First-principles data

r2SCAN, initial state alone gives Sb6Te13 [#166] (element: Te) a mean Te 3d5/2 core-electron binding energy (CEBE) neglecting final-state effects of 572.22 eV and an initial-state ΔE_B of Te 3d5/2 (max − min over sites) of 1.69 eV.